Computed values

crystal, symmetry, system, theory, theoretical Eg [eV]
ordered MgS0.25Se0.75, Pm-3m, [001] axis strained uniaxially by -0.5%, LDA, 1.83
La4CdNiO4, Cmmm, -, HSE06, 0.00